Computed values

Q: What does DFT (PBEsol) give for Pt5Ni7 in No. 12?
A: The compression modulus is 247 GPa.

Task: estimate the HSE06 hybrid DFT result for K2RbTlCd2Si2S8 in No. 16.
Answer: volume per atom 25.3 Å^3/atom

Q: What does r2SCAN meta-GGA give for V_O[0] (next to 1 Al) in CuIn4AlO8 in No. 216 (28-atom simulation cell)?
A: The largest displacement of a host atom is 1.063 Å.

Task: estimate the HSE06 hybrid DFT result for Pb_Ag in AgCu2MnSe4 in No. 121 (1 out of 4).
Answer: total magnetization of the cell 10.5 Bohr magnetons and largest local spin magnetic moment μ_spin 3.926 Bohr magnetons

Q: What does HSEsol give for Pt5Cu (110) in No. 12 (film thickness 5.3 Å)?
A: The calculated bandgap energy is 0.00 eV.

Task: estimate the r2SCAN meta-GGA result for the (11-20) surface of MnCo3 in P-6m2 (7.3 Å film).
Answer: DOS near EF (about ±0.2 eV) 0.734 states/eV per atom, spin polarisation near the Fermi level -55.69 % and largest local spin magnetic moment μ_spin 4.125 Bohr magnetons

Q: What does r2SCAN+D3(BJ) give for a 2D sheet of Po3Bi2 in No. 166 (1L nanosheet)?
A: The cleavage energy is 0.41 J/m².

Task: estimate the HSE06 hybrid DFT result for B_Si (site 3 of 4) in SiO2 in No. 14 (1 out of 16).
Answer: substitution energy 4.97 eV

Q: What does r2SCAN meta-GGA give for Re_Zn in LiNbO3-type ZnSnO3 in No. 161 (1 out of 8) (remark: doubtful: differences from other cells or methods may come from unequal k-meshes, smearings or other settings)?
A: The largest local spin magnetic moment μ_spin is 1.696 Bohr magnetons.

Task: estimate the HSE06 hybrid DFT result for the (001) surface of ScTi3 in Pmmn (5.2 Å film).
Answer: calculated bandgap energy 0.00 eV

Q: What does PBEsol+DMFT give for Ta_W (next to 8 W) in W3Mo in No. 225 (1 out of 24)?
A: The largest persistent d-electron local moment in the paramagnet is 0.036 Bohr magnetons and the largest instantaneous d-shell moment m_inst is 1.715 Bohr magnetons.

Q: What does r2SCAN+rVV10 give for the (11-20) surface of Zr2AlN in R-3m (6.4 Å film)?
A: The work function is 3.10 eV.

Q: What does HSE06 hybrid DFT give for Cd_Cu in KCuS in No. 62 (1 out of 8)?
A: The lattice constant a is 10.73 Å, the lattice parameter b is 5.404 Å, the c is 6.422 Å, the mean distance between the dopant and its 2 nearest neighbours is 2.648 Å and the change in average atomic volume is 2.250 %.

Q: What does HSE06@PBE give for Li2SnO3 (100) in No. 36 (film thickness 10.1 Å)?
A: The E_vac − E_VBM is 7.47 eV.

Q: What does r2SCAN+rVV10 give for Cl_S (site 3 of 3) in La3TiAlS7 in No. 173 (1 out of 14) (remark: doubtful: it includes the strain energy of another functional's geometry)?
A: The substitution energy is 0.02 eV.

Task: estimate the r2SCAN meta-GGA result for V2MoCr (110) in No. 225 (film thickness 10.5 Å).
Answer: work function 4.72 eV

Task: estimate the vdW-DF-cx result for Cd substituting for Ga in BaSr2GaO4F in I4/mcm (1 in 4).
Answer: calculated largest spacing between adjacent energy levels near the Fermi level 3.723 eV and calculated occupied-unoccupied gap 0.000 eV

Task: estimate the r2SCAN+SOC result for W_Cu in orthorhombic SrCuO2 (25% W doping).
Answer: DOS near EF (about ±0.4 eV) 0.189 states/eV per atom

Task: estimate the r2SCAN meta-GGA result for Ga3AlP2Sb2 (11-20) in No. 160 (film thickness 10.2 Å).
Answer: mean distance to the closest neighbouring atom 2.423 Å, height difference between the highest and lowest nuclei in the film 9.198 Å and shortest interatomic distance d_min 2.316 Å

Q: What does r2SCAN+D3(BJ) give for Mg substituting for Ti (site 1 of 3) in NbTi5C6 in P-3m1 (1 in 20) (remark: doubtful: it includes the strain energy of another functional's geometry)?
A: The substitution energy is 4.41 eV.

Task: estimate the r2SCAN meta-GGA result for a neutral Nb vacancy (next to 3 C and 3 N) in HfNbCN in P3m1 (32-atom cell, from the pure elements).
Answer: E_f 4.32 eV

Q: What does r2SCAN meta-GGA give for Rh_Zn in stannite Cu2ZnSnS4 (1 out of 4) (remark: doubtful: the run may have ended in a false, metastable or unconverged electronic or spin state)?
A: The calculated occupied-unoccupied gap is 0.000 eV.

Task: estimate the AM05 result for TaPtCuZn (110) in No. 216 (film thickness 4.3 Å) (remark: doubtful: it includes the strain energy of another functional's geometry).
Answer: surface energy 2.18 J/m²

Task: estimate the HSE06 hybrid DFT result for V_Ga[0] in YAu2GaAl in No. 129 (30-atom host supercell, chemical potentials taken from the elemental phases) (remark: doubtful: it includes the strain energy of another functional's geometry).
Answer: E_f 1.48 eV